DFT results

At the r²SCAN level, tetragonal ordered GaP0.25As0.5Sb0.25 in I-42m shows a density of 5.145 g/cm³, a mean distance to the nearest neighbour of 2.428 Å, a lattice constant a of 5.734 Å, a lattice constant c of 11.42 Å and a mean distance from the Ga site to its 4 nearest neighbours of 2.482 Å. According to PBEsol, monoclinic Ti4C3 (titanium carbide) in C2/m has an electron-phonon coupling constant λ of 0.287 and an electrons' mean free path at 300 K of 8.473 nm. At the LDA+U level, tetragonal NiCoTe2O2 in P4mm (under biaxial strain of -2.4% in the (001) plane) shows a density of states within about 0.2 eV of the Fermi level of 0.601 states/eV per atom, a spin polarisation near the Fermi level of 17.52 % and a largest spin moment on one atom of 2.004 μB. At the PBEsol+U level, rhombohedral NbCu3SeTe3 in R3m shows a mean electronic relative permittivity of 8.706 and a long-wavelength refractive index (mean over directions) of 2.951.